Computed values

compound	space group	case	experimental value	functional	remark	CBM effective mass [m_0]
HfGeSi2O8	Imm2	+1% equibiaxial strain in (001)	-	AM05	-	0.37
ZnHg2Te3	C2	+2% biaxial (001) strain at constant perpendicular cell length	-	PBE	doubtful	0.37
Sc4GeTe7	P-3m1	-	-	LDA	-	0.62
Bi2Al4O9	Pbam	-2.25% biaxial strain in the (001) plane, other dimensions held	-	LAK	-	0.57
Sb2Se3	Pnma	+1.5% uniaxial strain along [010]	unstrained Sb2Se3 (Pnma): electron mass = 2.2 m_e	GLLB-SC	doubtful	0.49
Ca2SbTaO6	I4/m	P = 6 GPa	-	PBE	-	0.59
AlGa4YN6	Cm	-	-	PBEsol	-	0.21
kappa-Al2O3	-	+2% equibiaxial strain in (001)	-	r²SCAN	-	0.38
Sc2InAlN4	P2/m	+2.25% uniaxial strain along [001]	-	LDA	-	0.51
HfSiC2	P3m1	-	-	r²SCAN	-	0.56
Na3HI2	P4/mmm	-	-	PBE+D3	-	0.35
rutile TiO2	-	-	TiO2 (anatase, I41/amd): electron mass = 1 m_e (smallest effective mass, slightly oxygen-deficient)	PBEsol	doubtful	0.84
ordered Hf0.75Zr0.25O2	P-4m2	+1.6% equibiaxial strain in (110)	-	LDA	-	0.90
LiSbBr4	-	sheet	-	PW91	-	0.39
GeSiC2	P-6m2	-1% uniaxial strain along [0001]	-	vdW-DF-cx	-	0.37
ordered Ge1.5Si1.5N4	R3	-	-	PBEsol	-	0.35
hexagonal BN	-	-3% equibiaxial strain in (0001)	-	PBE+rVV10L	-	0.60
Te2Se7	P1	-	-	SCAN	-	0.08
Cd3SSeTe	P3m1	-	-	r²SCAN	-	0.10
ordered PbHf0.5Zr0.5O3	Fm-3m	-	-	r²SCAN	-	0.29
Na2H2SbCl	Pm	at 4 GPa	-	PBE	-	0.13
YLa3O6	Pm	-1% equibiaxial strain in (001)	-	SCAN	-	1.21
YMgKN2	P-4m2	P = 1 GPa	-	PBEsol	-	0.33
Pb3ZrTi2O9	Pmm2	+0.75% uniaxial strain along [100]	-	PBEsol	doubtful	1.05